| compound | symmetry | method | remark | computed band-gap energy [eV] | experiment |
|---|---|---|---|---|---|
| Pb2RaCl6 | No. 71 | DD-r2SCANH with spin-orbit coupling | - | 5.3 | - |
| Si2ON2 | No. 36 | HSE06 | - | 6.7 | - |
| TaMoSe | P4/nmm | optB86b-vdW | - | 0.0 | - |
| WOBr4 | I4 | HSE06 | - | 1.9 | - |
| Hg(SCN)2 | C2/m | HSE06 | - | 3.5 | - |
| Mn2MgAs2 | No. 164 | HSE06 | - | 1.6 | - |
| Be2VTiSi2 | No. 164 | r2SCAN | - | 0.0 | - |
| SnNH3Br2 | No. 8 | r2SCAN+rVV10 | - | 3.0 | - |
| Y2O2(O2) | P-3m1 | HSE06 | - | 4.8 | - |
| Ga2O3 | No. 160 | r2SCAN+rVV10 | - | 2.2 | Ga2O3 (C2/m): band gap = 4.9 eV (direct) |
| SnV2Nb | No. 131 | r2SCAN+rVV10 | - | 0.0 | - |
| CuNd3GeO7 | No. 173 | r2SCAN | 4f levels left out | 2.0 | - |